Simulation summary

crystal  case  theory  remark  result
the reaction Ru(chd)(CO)3* → Ru(chd)(CO)2* + CO* on Ru(10-11)  chd: 1,3-cyclohexadiene  RPBE//rev-vdW-DF2  no saddle, as the path falls straight to the products; the top lies below the separated reactants or products  energy barrier of the proposed pathway from the adsorbed reactant -0.01 eV; energy of the highest point on the proposed path relative to the gas-phase reactant -1.58 eV
reaction Ti(CH3NCH2)* → Ti* + CH3NCH2* on Si/Ti-terminated C54-TiSi2(131) (axes a < b < c)  -  r2SCAN+rVV10//rev-vdW-DF2  the same calculation in rev-vdW-DF2 missed its lab check; no saddle was found on the path  energy barrier of the proposed pathway from the adsorbed reactant 0.72 eV
Si2Cl6 decomposition (Si2Cl6* → 2 SiCl3*) on Si-terminated CoSi2(111) predosed with 5.4 CH2CHCH2 per nm²  1.12 nm² cell  r2SCAN+rVV10//rev-vdW-DF2  the same calculation in rev-vdW-DF2 missed its lab check on clean surfaces' barriers; the surface itself rearranges; no saddle, and the path may rise further  energy barrier of the proposed pathway from the adsorbed reactant 2.69 eV; energy of the highest point on the proposed path relative to the gas-phase reactant 2.06 eV
WF6* → WF5* + F* on I-precovered, Si-terminated tetragonal WSi2(112) (4.8 I/nm²)  1.24 nm² cell  RPBE//rev-vdW-DF2  the surface itself rearranges; the layer rearranges into a higher form than its reference, and a lower one may exist; the barrier may be far too high, as the top wasn't joined to the reactant; no saddle, as the path falls straight to the products; the reactant is unbound in this method, so this means little  energy barrier of the proposed pathway from the adsorbed reactant 1.61 eV
Ru(CH3)F4(a) → RuF4(a) + CH3(a), RuAl(110), Al/Ru termination  -  rev-vdW-DF2  this method missed its lab check; the barrier may be far too high, as the top wasn't joined to the reactant; no saddle, as the path falls straight to the products  energy barrier of the proposed pathway from the adsorbed reactant 0.42 eV
reaction IrCp(CO)2* → Ir(CO)2* + (Cp)* on Ir(211) precovered with 7.7 O per nm²  1.82 nm² cell  RPBE//rev-vdW-DF2  an adsorbed state may be short-lived; the barrier may be too high, as the path starts above the reactants' lowest state; no saddle was found on the path; the reactant is unbound in this method, so this means little  energy barrier of the proposed pathway from the adsorbed reactant 0.38 eV
Ti(NH2)(HI)I2(a) → Ti(NH2)I2(a) + HI(a), TiN(100), N/Ti termination  -  r2SCAN+rVV10//rev-vdW-DF2  the same calculation in rev-vdW-DF2 missed its lab check; a bond is so stretched that an adsorbate may be little more than its pieces; no saddle was found on the path; the top lies below the separated reactants or products  energy barrier of the proposed pathway from the adsorbed reactant 0.10 eV
the reaction SiH4* → SiH3* + H* on Mo(110) precovered with 2.3 acac per nm²  1.75 nm² cell, acac: acetylacetonate  optB88-vdW//rev-vdW-DF2  the same calculation in rev-vdW-DF2 missed its lab check on clean surfaces' barriers; an adsorbed state may be short-lived; it may split as it lands; the layer has a lower arrangement that the search missed; no saddle, as the path falls straight to the products  energy barrier of the proposed pathway from the adsorbed reactant 0.04 eV
the reaction Cu(cyclo[CCHCHCHCH])(P(CH3)3)* → Cu(P(CH3)3)* + cyclo[CCHCHCHCH]* on Al-terminated θ-CuAl2(001)  -  r2SCAN+rVV10//rev-vdW-DF2  the same calculation in rev-vdW-DF2 missed its lab check; no saddle, as the path falls straight to the products; the top lies below the separated reactants or products  energy barrier of the proposed pathway from the adsorbed reactant -0.08 eV
reaction Sc(Me-amd)Cp2* → Sc(Me-amd)(Cp)* + (Cp)* on Al/Sc-terminated Al3Sc(111)  Me-amd: N,N'-dimethylacetamidinate  RPBE//rev-vdW-DF2  no saddle, as the path falls straight to the products; the reactant is unbound in this method, so this means little  energy barrier of the proposed pathway from the adsorbed reactant 1.15 eV
surface reaction SiH3Cl* → SiH2Cl* + H* on NiSi (111), Ni/Si-terminated, carrying 1.9 EtCp per nm² beforehand  1.54 nm² cell  r2SCAN+rVV10//rev-vdW-DF2  the same calculation in rev-vdW-DF2 missed its lab check on clean surfaces' barriers; an adsorbed state may be short-lived; no saddle, as the path falls straight to the products  energy barrier of the proposed pathway from the adsorbed reactant 0.19 eV
Pt(PF3)2* dissociation into Pt(PF3)* and PF3* on Pt(111)  -  optB88-vdW//rev-vdW-DF2  the same calculation in rev-vdW-DF2 missed its lab check; the barrier may be far too high, as the top wasn't joined to the reactant; no saddle, as the path falls straight to the products  energy barrier of the proposed pathway from the adsorbed reactant 0.36 eV